| crystal | method | decadic logarithm of the reaction rate constant in cm³ per molecule per second at 100 °C in the high-pressure limit | decadic logarithm of the reaction rate constant in cm³ per molecule per second at 200 °C in the high-pressure limit | decadic logarithm of the reaction rate constant in cm³ per molecule per second at 300 °C in the high-pressure limit | decadic logarithm of the reaction rate constant in cm³ per molecule per second at 400 °C in the high-pressure limit |
|---|---|---|---|---|---|
| formation of SiBr3 and SiBrCl3 from SiBr4 and SiCl3 via gas-phase abstraction | transition-state theory with Eckart tunneling on r²SCAN-D4//ωB97X-D3(BJ) | -16.4 | -15.9 | -15.7 | -15.5 |